Computed values

NbVMoSi2 (space group No. 65) / vdW-DF / density of states within about 0.4 eV of the Fermi level 0.729 states/eV per atom
WMo2Al (space group No. 225) / GGA-PBEsol / density of states within about 0.4 eV of the Fermi level 0.838 states/eV per atom
FeSeF (space group No. 156) / r2SCAN+rVV10 / density of states within about 0.4 eV of the Fermi level 0.647 states/eV per atom / spin polarisation near the Fermi level -48.58 % / largest spin moment on one atom 3.453 μB
Mg3Ir2Ag (space group P4/mmm) / GGA-PBEsol / density of states within about 0.2 eV of the Fermi level 0.328 states/eV per atom / shear modulus (Hill average) 54.71 GPa / Young's modulus (Hill average) 142.2 GPa / elastic constant C11 158.3 GPa / elastic constant C12 112.5 GPa / elastic constant C13 89.25 GPa
(100)-oriented ZrTaSi surface (space group No. 129), 7.6 Å thick / LDA / work function 4.22 eV
ordered ScP0.5As0.5 (space group No. 194) / r²SCAN / formation energy -1.62 eV/atom
Al12Co2Ni (space group No. 12) / r²SCAN (remark: doubtful: the cell and its end members may not have kept one structure) / energy of mixing from Al4Co and Al4Ni in the Cmmm structure 31.02 meV/atom
Ca2PtAl3 (space group No. 194), V_Pt^{0}, pure-element reservoirs, 36-atom supercell / r2SCAN+SOC / formation energy 4.38 eV
Ca2AgAuPb4 (space group No. 115) / BEEF-vdW / density of states within about 0.4 eV of the Fermi level 0.480 states/eV per atom
(100)-oriented KAgInCl6 surface (space group No. 5), 3.5 Å thick / r²SCAN / work function 6.37 eV
MnPt3 (space group P63/mmc), (0001) surface, 9.0 Å film / GGA-PBEsol / theoretical band gap 0.00 eV
Ta5Mo3 (space group No. 12) / r2SCAN+SOC / density of states within about 0.2 eV of the Fermi level 0.777 states/eV per atom